r2SCAN run on amorphous Ga-Zn-O with Ga:Zn = 1:5, Zn atom (bonded to 4 O; 2.43 Å from the defect) at an O vacancy (charge 0; the missing O was bonded to 4 Zn; nearest metals Zn at 1.5 Å, Zn at 1.5 Å, Zn at 1.9 Å, Zn at 2.4 Å and Zn at 3.4 Å) (remark: such values missed their lab check; a learned potential made the glass) finished: C_Q (e²qQ/h) of ⁶⁷Zn = 33.2 MHz, asymmetry parameter of the nuclear quadrupole interaction = 0.11
r2SCAN with half a core hole run on a-InGaZnO4 cooled at a rate of 270 × 10¹² K/s, O atom (neighbours Ga at 1.86 Å (which has 4 O), Zn at 2.05 Å (5 O), Ga at 2.06 Å (3 O), In at 2.36 Å (5 O); 2.63 Å from the defect) at an O vacancy (charge 0; the missing O was bonded to 2 In, 1 Ga and 1 Zn; nearest metals Ga at 1.5 Å, Zn at 2.2 Å, In at 2.3 Å, In at 2.8 Å and Ga at 3.3 Å), 1 eV broadening, energy scale calibrated to ZnO's measured peak (remark: such values missed their lab check; a learned potential made the glass) finished: oxygen K-edge photoabsorption onset (defined by σ reaching 0.25 Mb) = 531.47 eV, O K-edge absorption centroid position in the 528–548 eV window = 538.60 eV, O K-edge XAS peak position (1st of 2 peaks) = 537.0 eV, energy position of oxygen K-edge XANES peak 2 of 2 = 540.4 eV
LAK on r2SCAN geometries run on amorphous Ga-Zn-O with Ga:Zn = 1:2, Zn atom (bonded to 4 O at 1.94 to 2.02 Å), defect-free, quenched sample 3 (remark: such values missed their lab check; a learned potential made the glass; the sign means little, as η is near 1) finished: C_Q (e²qQ/h) of ⁶⁷Zn = -19.8 MHz
r2SCAN on r2SCAN+rVV10 geometries run on glassy GeS2, reaction Ge-S + H2S → Ge-SH + H-S of one molecule with one Ge-S bond, at one 2.26 Å bond picked as typical, with the attacked Ge bonded to 4 S, and the leaving S to 2 Ge at an angle of 82° to the bond (remark: the same calculation in r2SCAN+rVV10 missed its lab check on reaction energies; a learned potential made the glass) finished: ΔEr with respect to the isolated gas molecule and the empty glass host (exothermic if < 0) = 0.50 eV
r2SCAN run on MoP (molybdenum phosphide) in P-6m2, No. 187, F bound to the Mo vacancy, F next to 2 Mo and 4 P (remark: not checked against measurements) finished: Eb of interstitial F to the vacancy (no ZPE, Eb > 0 for attraction) = 1.97 eV, interstitial F–vacancy binding energy including zero-point energy (positive = attractive) = 1.99 eV
BEEF-vdW on rev-vdW-DF2 geometries run on bare Ta(110) surface, ordered monolayer of the alkyne C10H18 (R-C≡CH → RCC* + ½ H2, R = octyl) (remark: not checked against measurements; a small difference, which magnifies errors) finished: energy change per molecule added on taking the packing density from 3.72 to 4.35 per nm² (negative if energy is released) = -4.3 eV, energy change per molecule added on taking the packing density from 4.35 to 5.21 per nm² (negative if energy is released) = -2.9 eV
harmonic transition-state theory on r2SCAN+rVV10//rev-vdW-DF2 run on *(CH3)3CNH2 → *CH3C(CH2)(CH3)NH2 + *H on Ru(0001) predosed with oxygen to 9.8 atoms nm⁻², 1.02 nm² cell (remark: the same calculation in rev-vdW-DF2 missed its lab check on clean surfaces' barriers; any barrier to entering the layer is left out; may be too fast, as any rise to the separated fragments isn't counted) finished: log10 of the probability of reaction per impinging gas molecule at 300 °C, provided the layer does not block it = 0.0
r2SCAN ΔSCF on r2SCAN+rVV10 geometries run on Si0.5Ge0.5(100)(2×1) surface with one hydrogen atom bonded to each end of every dimer, F atom (in F5W; bonded to W; one of 5 alike) of the adsorbed product of the step Si-H* + WF6 → Si-WF5* + HF, coverage 0.82 per nm² (remark: its lab check passed, but had no case like this; one random arrangement of the alloy; the product may have lower forms; less sure, as electrons probably drifted into a level that the hole pulls down) finished: EB(F 1s) (adsorbate-free surface E_vac = 0, calibrated to one experimental line) = 689.71 eV